First-principles data

Compound, Symmetry, Theory, Bulk modulus B [GPa], observed
cubic Ca₆GeO₈, Fm3̄m, DFT (PBEsol), 113, -
anatase TiO2, I41/amd, DFT (r2SCAN), 197, bulk modulus = 183 GPa (anatase)
monoclinic Pd₂AuIn₄, C2/m, DFT (r2SCAN), 89, -
Au2ZnSiTe4, I-4, PET-OMat-S (machine-learned potential), 45, -
tetragonal ordered FeSi₀.₅Ge₀.₅, P4/mmm, vdW-DF3-opt1, 229, -
trigonal Sc₂InAlN₄, P3m1, DFT (PBEsol), 148, -
tetragonal Cs₂MgI₂Cl₂, I4/mmm, DFT (PBEsol), 16, -
monoclinic ordered KTe₀.₅Se₁.₅, Cc, DFT (PBEsol), 14, -
orthorhombic SrPd₂In₅, Immm, DFT (PBEsol), 67, -
orthorhombic LaZrC, Pmmn, DFT (PBEsol), 50, -
tetragonal HgZnGe₂Bi₄, I4̄, SevenNet-l3i5 (machine-learned potential), 35, -
tetragonal CsLiZnTe₂, I4̄m2, DFT (PBEsol), 23, -
monoclinic AgCuGa₂Te₃S, Cm, DFT (PBEsol), 57, -
Cu2In2STe2Se, P1, DFT (PBEsol), 59, -
cubic Ca₂AuGa, Fm3̄m, DFT (PBEsol), 50, -
rhombohedral Ta₅Nb₂, R3̄m, DFT (PBEsol), 200, -
orthorhombic HfSn₂GeO₈, Cmm2, DFT (PBEsol), 207, -
trigonal LaMgAg₂In₂, P3̄m1, DFT (PBEsol), 65, -
cubic CaYRh₄, F4̄3m, PET-OMAD-S (machine-learned potential), 151, -
Ti2RuNiAl2, P-6m2, PET-OMat-S (machine-learned potential), 145, -
hexagonal CaCo₃B₂, P6/mmm, DFT (PBEsol), 202, -
Rb2Cs2ThO4, C2/m, DFT (PBEsol), 16, -
cubic MgNbRuNi, F4̄3m, DFT (PBEsol), 182, -
rhombohedral ordered Mg₀.₅Hg₀.₅O, R3̄m, hybrid DFT (HSE06), 103, -
cubic MgScIrRh, F4̄3m, DFT (r2SCAN), 155, -
tetragonal SrZn₂GaSi, I4mm, DFT (PBEsol), 68, -
rhombohedral Zn₂SnSiO₆, R3, DFT (PBEsol), 163, -
cubic Ta₃Ir, Pm3̄n, hybrid DFT (HSE06), 265, -
tetragonal BeMg₃O₄, I4̄2m, MACE-MPA-0 (machine-learned potential), 132, -
PtCo3Al4, P4/mmm, hybrid DFT (HSE06), 203, -
tetragonal ScZnIn₂, P4/mmm, WC, 79, -
orthorhombic RuCuAl₂, Cmmm, MACE-MPA-0 (machine-learned potential), 170, -